First-principles data

SnHfGe₂O₈ [I4̄, tetragonal], neutral O monovacancy (2-fold site), 24-atom supercell; GGA-PBE; maximum atomic displacement in the host lattice: 0.326 angstrom
Al₂GaInO₆ [R3, rhombohedral], neutral Li interstitial, 40-atom supercell; GGA-PBEsol; maximum atomic displacement in the host lattice: 0.276 angstrom